First-principles data

crystal; symmetry; functional; result
cubic strontium chromite; -; r2SCAN; formation energy per atom -2.7 eV per atom
Mg2NiN2; R-3m, #166; HSE06; calculated min. direct gap 3.02 eV
MoBSe3; P-3m1, #164; rev-vdW-DF2; "ρ 6.08 g/cc; E_hull (compound itself excluded from the hull) 5 meV per atom"
AgBeAlTe3; Cc, #9; HSE06; calculated bandgap 2.5 eV